Calculated properties

Task: estimate the PET-OMat-S (machine-learned potential) result for Hf2Zr2C3N (R-3m, rhombohedral) (under biaxial strain of -0.5% in the (0001) plane).
Answer: E_strain 0.980 meV/atom and ⟨σ_∥⟩ (tension positive) -2.527 GPa

Q: What does PET-MAD-S 1.6 (machine-learned potential) give for IrPt3Ge2Si2 (Pm) (+3% biaxial strain in the (001) plane)?
A: The E_strain is 20.68 meV/atom and the ⟨σ_∥⟩ (tension positive) is 6.649 GPa.

Task: estimate the SevenNet-0 (machine-learned potential) result for TiSiO4 (Cmmm, orthorhombic) (under biaxial strain of +1.6% in the (001) plane).
Answer: E_strain 5.504 meV/atom and ⟨σ_∥⟩ (tension positive) 5.762 GPa

Q: What does SevenNet-l3i5 (machine-learned potential) give for rock-salt SnS (Fm-3m, cubic) ((001) in-plane biaxial strain of +2%, no out-of-plane cell relaxation)?
A: The E_strain is 8.684 meV/atom and the ⟨σ_∥⟩ (tension positive) is 2.641 GPa.

Task: estimate the GFN1-xTB (tight binding) result for Ga3AlAs4 (P3m1, trigonal) (+3.6% strain along [0001], no Poisson relaxation).
Answer: E_strain 10.27 meV/atom and σ (uniaxial, tension positive) 3.779 GPa

Task: estimate the GGA-PBEsol result for vacancy-ordered double perovskite Cs2PtI6 (under biaxial strain of -2.4% in the (001) plane).
Answer: E_strain 2.943 meV/atom and ⟨σ_∥⟩ (tension positive) -0.536 GPa

Task: estimate the GGA-PBEsol result for In2GaTe2Se (P3m1) (-4.5% biaxial strain in the (0001) plane) (remark: doubtful).
Answer: E_strain 21.66 meV/atom

Task: estimate the PET-OMAD-S (machine-learned potential) result for a freestanding sheet of Bi3Sb3Se2STe6 (+3% in-plane uniaxial strain perpendicular to the shortest lattice vector).
Answer: E_strain 3.093 meV/atom and uniaxial stress (tension positive) 1.075 N/m

Task: estimate the MACE-MPA-0 (machine-learned potential) result for TiRuO4 (Pmn21, orthorhombic) (-2.25% strain along [001], no Poisson relaxation).
Answer: E_strain 4.485 meV/atom and σ (uniaxial, tension positive) -5.760 GPa

Task: estimate the PET-OMat-S (machine-learned potential) result for a freestanding sheet of Ga2TeSe (+2% uniaxial strain along the shortest lattice vector).
Answer: E_strain 2.441 meV/atom and uniaxial stress (tension positive) 1.110 N/m

Task: estimate the PET-MAD-S 1.6 (machine-learned potential) result for Au7In3Sn2Bi3 (P3m1, trigonal) ((0001) in-plane biaxial strain of -1.5%, no out-of-plane cell relaxation).
Answer: E_strain 5.200 meV/atom and ⟨σ_∥⟩ (tension positive) -2.371 GPa

Q: What does PBE+D3(BJ) give for Bi2InSbTe6 (R3m, rhombohedral) (under biaxial strain of -2.4% in the (0001) plane)?
A: The E_strain is 7.665 meV/atom and the ⟨σ_∥⟩ (tension positive) is -1.633 GPa.

Q: What does Stillinger-Weber (force field) give for Zn2SSe (P3m1, trigonal) (under biaxial strain of -1% in the (0001) plane)?
A: The E_strain is 1.832 meV/atom and the ⟨σ_∥⟩ (tension positive) is -1.401 GPa.

Q: What does PET-OMAD-S (machine-learned potential) give for CuCoTiO4 (Imma) (-1.5% biaxial strain in the (001) plane, other dimensions held)?
A: The E_strain is 6.311 meV/atom and the ⟨σ_∥⟩ (tension positive) is -7.158 GPa.

Q: What does GGA-PBEsol give for a sheet of HfSSe (-1% biaxial strain in its plane)?
A: The E_strain is 2.454 meV/atom and the mean in-plane 2D stress (positive = tensile) is -0.978 N/m.

Q: What does GGA-PBEsol give for Si3Ge5 (Pmm2) (+0.75% biaxial strain in the (100) plane)?
A: The E_strain is 1.310 meV/atom and the ⟨σ_∥⟩ (tension positive) is 1.304 GPa.

Task: estimate the Tersoff (force field) result for CSi3 (P3m1, trigonal) (under biaxial strain of -1.2% in the (0001) plane).
Answer: E_strain 3.530 meV/atom and ⟨σ_∥⟩ (tension positive) -3.257 GPa

Q: What does MACE-MPA-0+D3(BJ) (machine-learned potential) give for a sheet of Bi3SbSe6 (-1% uniaxial strain in its plane, at right angles to a shortest lattice vector)?
A: The E_strain is 0.413 meV/atom and the uniaxial stress (tension positive) is -0.447 N/m.

Q: What does PET-OMat-S (machine-learned potential) give for rock-salt AgCl (Fm-3m) (+1% biaxial strain in the (001) plane)?
A: The E_strain is 0.435 meV/atom and the ⟨σ_∥⟩ (tension positive) is 0.314 GPa.

Task: estimate the PET-OMAD-S+D3(BJ) (machine-learned potential) result for Sn2HfS6 (P-3m1, trigonal) (under biaxial strain of -3% in the (0001) plane).
Answer: E_strain 20.17 meV/atom and ⟨σ_∥⟩ (tension positive) -5.465 GPa

Task: estimate the r²SCAN+D3(BJ) result for LiBGeO4 (I-4, tetragonal) (under biaxial strain of +2.4% in the (001) plane).
Answer: E_strain 4.872 meV/atom and ⟨σ_∥⟩ (tension positive) 3.293 GPa

Q: What does CHGNet 0.3.0+D3(BJ) (machine-learned potential) give for tetragonal SrZrO3 (under biaxial strain of -2.4% in the (001) plane)?
A: The E_strain is 13.84 meV/atom and the ⟨σ_∥⟩ (tension positive) is -6.681 GPa.

Q: What does MACE-MPA-0+D3(BJ) (machine-learned potential) give for BaCuF4 (Cmc21, orthorhombic) (under biaxial strain of +3% in the (001) plane)?
A: The E_strain is 5.030 meV/atom and the ⟨σ_∥⟩ (tension positive) is 1.720 GPa.

Q: What does GGA-PBEsol give for PbCd6HgSe8 (Pm) (+1% biaxial strain in the (001) plane)?
A: The E_strain is 0.966 meV/atom and the ⟨σ_∥⟩ (tension positive) is 0.617 GPa.